Crystal, Symmetry, Case, Functional, Remark, Result
"(0001) surface of wurtzite CoO bearing 5.7 bridging OH groups per square nanometre, representing cobalt native oxide", -, "reaction OH* + H2 → H* + H2O, lateral cell area: 1.40 nm²", r2SCAN+rVV10, -, "Co-H distance of the bond formed in the reaction, in the product geometry 1.58 angstrom"
amorphous In-Ga-Zn oxide (In:Ga:Zn = 2:1:1), -, "O atom (bonded to 2 In and 2 Zn; 3.95 Å from the defect) at an O vacancy (charge 0; the missing O was bonded to 2 In and 1 Ga; nearest metals Ga at 1.6 Å, In at 1.9 Å, In at 2.6 Å, Zn at 2.7 Å and Zn at 2.9 Å)", HSE06 on r2SCAN geometries, such values missed their lab check; a learned potential made the glass, ¹⁷O NMR quadrupolar coupling parameter C_Q -3.80 MHz
gas-phase reaction La(vinyl)3 → LaH(vinyl)2 + C2H2, -, -, transition-state theory on r2SCAN-D4//PBE0-D3(BJ), not checked against measurements; the saddle lies below the separated products, log10 of the high-pressure-limit rate constant in s⁻¹ at 200 °C -5.7; log10 of the high-pressure-limit rate constant in s⁻¹ at 300 °C -1.7; log10 of the high-pressure-limit rate constant in s⁻¹ at 400 °C 0.8
Hg7K2, P-3m1, geometry optimized at the r²SCAN level, LAK, -, "(ρ₀λ)_a, constant mean free path 27.6 ×10⁻¹⁶ Ω m²; product of bulk resistivity and electron mean free path for current along c, with constant mean free path 25.9 ×10⁻¹⁶ Ω m²; ρλ product (constant mean free path, from the direction-averaged conductivity) 27.1 ×10⁻¹⁶ Ω m²"
bare TiN(100) slab, -, "reaction [C2H3O2]* + Ru(EtCp)(dmpd) → dmpd* + [C2H3O2]Ru(EtCp)* (Ru(EtCp)(dmpd) = (2,4-dimethylpentadienyl)(ethylcyclopentadienyl)ruthenium) at a full inhibitor layer of acetic acid (bound by AcOH → C2H3O2* + ½ H2; 5.6 per nm²), 10 Pa gas pressure, 1.78 nm² cell", transition-state theory on optB88-vdW//r2SCAN+rVV10, "not checked against measurements; from a constrained structure, not a true saddle; with estimated vibrations", log10 γ (γ = reaction probability per collision) at 250 °C -53.2
Al2O3 glass, -, "reaction Al-O + H2 → Al-H + H-O of one molecule with one Al-O bond, for cleavage of one 1.83 Å bond chosen for its low transition- and final-state energies, with attack on Al bound to 5 O and the leaving O bridging 3 Al at 118° and 148° to the cleaved bond", PBE0-D3(BJ) on r2SCAN+rVV10 geometries, not checked against measurements; a learned potential made the glass; other bonds change too; the search is unsure in glasses with a metal; includes a lasting rearrangement of the glass, encounter complex energy relative to the infinitely separated molecule and glass 0.16 eV
reaction HiPr-amd* → iPr-amd* + H* on Al/Co-terminated CoAl(110), -, "HiPr-amd: N,N'-diisopropylacetamidine, iPr-amd: N,N'-diisopropylacetamidinate", harmonic transition-state theory on optB88-vdW//rev-vdW-DF2, the same calculation in rev-vdW-DF2 missed its lab check on barriers, "log10 kb (s⁻¹ per site, unit coverages) at 300 °C 1.4; log10 of the reactive sticking coefficient at 300 °C 0.0"
monoclinic gallium(III) oxide, -, "F_O, orientation-averaged, 1×10²⁰ cm⁻³ defects in the +1 charge state, three-coordinate oxygen site bonded to two octahedral gallium atoms, without scattering by free carriers", PBEsol (partly with r2SCAN force constants) + T-matrix and Boltzmann transport, the same calculation in r2SCAN missed its lab check on dopants that give free carriers; the defect's scattering is probably a little low, LTC at 300 K with the defect modelled solely by changes in interatomic force constants 16.0 W/(m·K)
the gas-phase insertion GeH4 + SiCl2 → GeH3SiHCl2, -, -, ωB97X-D3(BJ), -, Ge Hirshfeld charge (product) 0.18 e; Si Hirshfeld charge (product) 0.26 e
the transition state for diffusion of H into the Al(111) surface, -, "2.0 H atoms/nm², between its most stable site up to 2.15 Å deep and that 2.15 to 4.3 Å deep", rev-vdW-DF2, -, largest host-lattice atomic displacement u_max 0.16 angstrom; deformation energy E_def of the host lattice 0.18 eV
polar o-ZrO2 with 6.25% of the cations replaced by Ce, -, "single-domain (111) epitaxial film at -1% in-plane biaxial strain, single Zr30Ce2O64 SQS, 1 ∥ long axis, 3 ∥ polarization defined relative to the fluorite phase", r2SCAN, not checked against measurements, "substrate-clamped piezoelectric constant d33,f in the out-of-plane direction -3.84 pm/V"
4H-silicon carbide, -, W_i, HSE06, a lower state may be missing; this method missed its lab check on levels, "E_ZPL (hole capture, initial charge 0) 1.93 eV; Franck-Condon shift dFC for capture of a hole by a center of charge 0 0.42 eV; mean phonon energy ħω for hole capture at q = 0 77 meV; lower-bound estimate of the Huang–Rhys parameter S for hole trapping in charge state 0 5.4; ΔEb (classical, nonradiative hole capture, q = 0) 1.36 eV; emission maximum assuming radiative hole capture by a center of charge 0 1.51 eV"
ordered Hf0.5Zr0.5O2, Pc, "La_Zr, polar orthorhombic phase, Hf and Zr in alternate (001) planes, charge 0, spin 1/2, about C1 symmetry, nucleus: O with 1 Zr at 2.12 Å, 2 Hf at 2.13 to 2.24 Å and 1 La at 2.44 Å, 4.67 Å from the atom with the most spin", HSE06, "a lower, rearranged state exists", ¹⁷O A-tensor eigenvalue of smallest magnitude -0.96 MHz; ¹⁷O principal hyperfine coupling constant (middle by magnitude) -0.97 MHz; ¹⁷O A-tensor eigenvalue of largest magnitude -9.07 MHz; core contribution to the ¹⁷O Fermi contact term 2.24 MHz
gas-phase reaction WO2(OtBu)2 → WO2(OtBu) + OtBu, -, -, a collision-limit estimate on ωB97M-V//PBE0-D3(BJ), not checked against measurements, log10 of an upper bound on the high-pressure rate constant in s⁻¹ at 200 °C -29.1; log10 of an upper bound on the high-pressure rate constant in s⁻¹ at 300 °C -20.4; log10 of an upper bound on the high-pressure rate constant in s⁻¹ at 400 °C -14.2
two-atom system of uncharged F and La in free space, -, "lowest state found, repulsive part of V(R), classical collision of moving La with stationary F, lab-frame projectile energy", scalar-relativistic r2SCAN, not checked against measurements; the basis may hold a barely bound electron too tightly, nuclear stopping power per unit atomic number density at 24934 eV 2450 eV Å²
gas-phase reaction SiF3(NHtBu) → SiF3(NH2) + Me2C=CH2, -, -, CCSD(T)//PBE0-D3(BJ), not checked against measurements, "HTS − H_reactants at 298 K, single step 289.3 kJ mol⁻¹"
adsorbed Cl2 on a bare monoclinic ZrO2 (-111) surface, -, molecularly adsorbed at 0.75 per nm², r2SCAN+rVV10, "at best metastable, as a reacted form is lower in r2SCAN+rVV10", net Bader charge of the adsorbate -0.13 e; vacuum level shift upon adsorption 0.01 eV
aluminum antimonide, F-43m, "intrinsic stacking fault (ISF) on (111), biaxially compressed by 2% in the plane, recurring with a period of 50 Å", r2SCAN, not checked against measurements, calculated bandgap of the fault-free crystal 1.313 eV
the reaction CH3C(CH2)OH* → CH3C(CH)OH* + H* on Ru(10-15), -, -, rev-vdW-DF2, not checked against measurements, "surface reaction energy ΔE, each adsorbate in its own cell -0.18 eV"
TaOCl⁺ formation from gas-phase TaOCl2 (e⁻ + TaOCl2 → TaOCl⁺ + Cl + 2e⁻), -, -, B2GP-PLYP-D3(BJ)//ωB97X-D3(BJ), not checked against measurements, thermochemical onset at 0 K 13.12 eV
an isolated pair of neutral Nb atoms, -, "lowest electronic state found, classical scattering by the repulsive part of the potential, Nb striking Nb at rest, by laboratory energy", scalar-relativistic r2SCAN, not checked against measurements, nuclear stopping power per unit atomic number density at 200 eV 443 eV Å²; nuclear stopping power per unit atomic number density at 600 eV 896 eV Å²; nuclear stopping power per unit atomic number density at 2000 eV 1710 eV Å²; nuclear stopping power per unit atomic number density at 6000 eV 2670 eV Å²
two-atom system of uncharged Al and Sr in free space, -, most stable electronic state found within the spin-unrestricted approach, scalar-relativistic PBE0, unlike r2SCAN's, number of spin-up minus spin-down electrons with the atoms 0.35 Å apart 1
the hcp Ru(0001) / 7 atomic planes of N-terminated rock-salt TiN(111) / hcp Ru(0001) junction, -, "listed from the bottom up, matched at 9:7:9 surface cells, strained by up to 1.6%, each crystal's close-packed rows turned from the last one's by 19° then 19°", r2SCAN, this method missed its lab check; an idealized interface, work of adhesion Wad of the interface between TiN and the top Ru layer 2.58 J m⁻²
first transition state in the aqueous cleavage of the Si-Si bond of Si(SiH3)(OH)F-SiH3 (a cluster model of silicon) by water, -, "3 further explicit waters, in pure water, associative path; at this point: Si-O forms and 2 H transfers", B3LYP-D4/C-PCM, -, Si–Si(leaving group) distance 2.362 angstrom; magnitude of the imaginary wavenumber 559 1/cm; forming Si–O bond distance 1.819 angstrom; forming bond–leaving group bond angle 95 °
polar Pca2₁ phase of ZrO2 with 3.12 cat.% Mg and compensating vacancies on 1.56% of O sites, -, "in-plane cell vectors of the polar phase's (111) plane scaled by +3% biaxial strain, own orientation of lowest energy, one special quasi-random Zr31MgO63 cell", HSE06 on r2SCAN+rVV10 geometries, not checked against measurements; the polar phase is strongly distorted; the best-oriented polar phase is strongly distorted, "highest occupied energy level vs. that of the ferroelectric Pca2_1 film, aligned on the anions 0.00 eV; conduction-band-minimum shift from the polar Pca21 film's value, anion-aligned 0.00 eV"
Σ41 (910)[001] symmetric tilt grain boundary in fcc Rh, -, -, PBEsol, not checked against measurements, work of separation per unit area 4.28 J m⁻²
bare anatase TiO2(101) slab, -, "ordered monolayer of the phosphonic acid C18H39O3P (R-PO(OH)2 → RPO3H* + H*, R = octadecyl, H* on a surface anion), molecular coverage 2.58 nm⁻², 1 per periodic cell", rev-vdW-DF2, this kind of calculation missed its lab check; such tilts were far too large, cant angle of the chains from the surface normal 63 °
w-GaN:Sb with Sb at 25% of cation sites, -, "zero pressure, one Ga36Sb12N48 SQS", r2SCAN+rVV10, not checked against measurements, open-circuit longitudinal sound velocity along the c axis 6.67 km s⁻¹
the aqueous cleavage of the Si-O bond of SiF3-OSO2OH (a cluster model of SiO2 in sulfuric acid) by H3PO4, -, "3 further explicit waters, etchant at 1 mol/L, an alternative to the lowest path found, associative path", ωB97M-V/C-PCM//B3LYP-D4, this method missed its lab check, Gibbs free energy barrier at 25 °C (largest rise from the reactants or any preceding minimum) 46.2 kJ mol⁻¹
Si(001)-(2×1):H with rebonded SB steps, -, "reaction Si3H8(g) + H* → SiH3* + Si2H6(g) (exchange with a surface group; the molecule's Si atom gives one of its own H atoms to the leaving group, and takes the surface's) at a surface Si atom that is rebonded to a step, 4.73 nm² slab cell", RPBE//r2SCAN+rVV10, not checked against measurements; a lower path may exist, "activation barrier relative to the adsorbed state 1.67 eV; ETS relative to separated reactants 2.00 eV; Ea,rev (from adsorbed products) 1.86 eV; overall energy barrier including desorption (largest rise from any state to a later one) 2.00 eV"
O vacancy near where Al2O3 meets the (0001) face of 4H-SiC, -, "4.3 Å into the amorphous Al2O3 from interface 2, the C face, (000-1), of 4H-SiC against Al2O3, at a site bonded to 3 Al, Fermi level at the VBM of 4H-SiC, against O2 molecules", r2SCAN, one site in one model; not converged with the cell's size; a lower structure may be missing; not checked against measurements, E_f (q = +2) 3.58 eV
two-atom system of uncharged Li and Te in free space, -, "state: lowest found, ratio: interaction energy / unscreened nuclear repulsion energy", scalar-relativistic r2SCAN, not checked against measurements, Coulomb screening function at an internuclear distance of 0.8 Å 0.0303; Coulomb screening function at an internuclear distance of 0.9 Å 0.0218; Coulomb screening function at an internuclear distance of 1 Å 0.0160; Coulomb screening function at an internuclear distance of 1.1 Å 0.0119; Coulomb screening function at an internuclear distance of 1.2 Å 0.00890; Coulomb screening function at an internuclear distance of 1.3 Å 0.00657